Simulation summary

Sc3Co6ZnIn2 (space group C2/m) by BEEF-vdW -> heat of formation -0.18 eV/atom
MgHg4STe4 (space group Imm2) by DFT-HSE06 -> heat of formation -0.46 eV/atom
Sc3Tl2InTe6 (space group C2/m) by DFT-r2SCAN -> heat of formation -1.07 eV/atom
Zr2TaSe4Te2 (space group C2/m) by rVV10 -> heat of formation -0.92 eV/atom
ScHf2NbO8 (space group I-4) by DFT-PBEsol -> heat of formation -3.32 eV/atom
Li2TlCl3 (space group Immm) by optB86b-vdW -> heat of formation -1.71 eV/atom
SrZn2AlSi (space group I4mm) by DFT-r2SCAN -> heat of formation -0.33 eV/atom
Mg2Y2Au2AgZn (space group P-4m2) by rVV10 -> heat of formation -0.58 eV/atom